At the HSE level, Pb_{Si} in α-quartz SiO2 (P3_221) (charge +1, spin 1/2, about C1 symmetry, nucleus: O with 2 Si at 1.59 to 1.64 Å, 2.54 Å from the atom with the most spin) (remark: HSE06, which gave the structure, may spread the hole too far) shows an isotropic ¹⁷O HFCC of -8.96 MHz, a ¹⁷O anisotropic hfi parameter (A∥ − a)/2 of -11.9 MHz, a ¹⁷O quadrupolar coupling constant CQ of -4.80 MHz, an electric field gradient asymmetry parameter of 0.32, a Voronoi spin population of the atom of 0.064 electrons and a site-projected net spin of s character (PAW sphere) of 0.002 electrons.